DFT results

With r2SCAN on HSE06 geometries, we obtain for a complex of a substitutional boron impurity at the gallium site and a gallium-site vacancy in zinc-blende GaAs (charge 0, spin 3/2, about Cs symmetry, nucleus: As with 3 Ga at 2.46 Å, 3.89 Å from the atom with the most spin, mean of 2 alike) (remark: the ground state is unsure; the isotropic part lacks core polarization; in a test radical the isotropic part was over 25% off the all-electron value) a ⁷⁵As isotropic hyperfine coupling constant a_iso of 145 MHz and a ⁷⁵As dipolar hyperfine coupling A_dip (A∥ = A_iso + 2A_dip) of 32.9 MHz.